Ca2SiTe4 (space group Pnma) was studied in r2SCAN with spin–orbit coupling, where its valence spin splitting equals 0.00 meV, its valence spin splitting coefficient α equals 0.00 eV Å, its conduction spin splitting equals 0.00 meV and its conduction spin splitting coefficient α equals 0.00 eV Å.

Within r2SCAN with spin–orbit coupling, C7H10O5 (space group P1) is found to have a valence spin splitting of 0.00 meV and a conduction spin splitting of 0.00 meV.

ordered Ca3Sb0.5As1.5 (space group Cmc2_1) was studied in r2SCAN with spin–orbit coupling, where its valence spin splitting equals 0.00 meV and its conduction spin splitting equals 0.00 meV.

PbZnF6 (space group R-3) was studied in r2SCAN with spin–orbit coupling, where its valence spin splitting equals 0.00 meV, its valence spin splitting coefficient α equals 0.00 eV Å, its conduction spin splitting equals 0.00 meV and its conduction spin splitting coefficient α equals 0.00 eV Å.

NaHgPS4 (space group I-4) was studied in r2SCAN with spin–orbit coupling, where its valence spin splitting equals 9 meV, its valence spin splitting coefficient α equals 0.12 eV Å and its conduction spin splitting equals 0.00 meV.

Within r2SCAN with spin–orbit coupling, Cs(C2HO4)(C2H2O4)·2H2O (space group P-1) is found to have a valence spin splitting of 0.00 meV, a valence spin splitting coefficient α of 0.00 eV Å, a conduction spin splitting of 0.00 meV and a conduction spin splitting coefficient α of 0.00 eV Å.

C10H12N4O5S2Zn (space group C2/c) was studied in r2SCAN with spin–orbit coupling, where its valence spin splitting equals 0.00 meV, its valence spin splitting coefficient α equals 0.00 eV Å, its conduction spin splitting equals 0.00 meV and its conduction spin splitting coefficient α equals 0.00 eV Å.

(CH3NH3)2AgInBr6 (space group P-3) was studied in r2SCAN with spin–orbit coupling, where its valence spin splitting equals 0.00 meV, its valence spin splitting coefficient α equals 0.00 eV Å, its conduction spin splitting equals 0.00 meV and its conduction spin splitting coefficient α equals 0.00 eV Å.